DFT results

θ-Al₂O₃ [C2/m], hafnium-vacancy pair (HfAl–VAl), charge -1, spin 1/2, on the Al site with 4 O at a mean 1.77 Å and the Al site with 6 O at a mean 1.93 Å, about Cs symmetry, nucleus: Hf with 6 O at 1.98 to 2.17 Å, part of the defect, 6.58 Å from the atom with the most spin; r2SCAN on HSE06 geometries; Voronoi atomic spin population ρ 0.000 electrons
4H-SiC [P63mc], Be on Si's site, 4H polytype, charge 0, spin 1, on the hexagonal site of Si, about Cs symmetry, nucleus: Si with 4 C at 1.87 to 1.89 Å, 1.87 Å from the atom with the most spin, mean of 2 alike; DD-PBE0 on HSE06 geometries; Voronoi atomic spin population ρ 0.002 electrons